With r2SCAN meta-GGA, we obtain for Mo3AlN5 [No. 31] a D_calc of 6.99 g cm⁻³, a decomposition energy (negative if stable) of 44 meV per atom, a cohesive energy of 5.69 eV per atom and an electronic density of states at the Fermi level N(E_F) of 0.14 per eV per atom.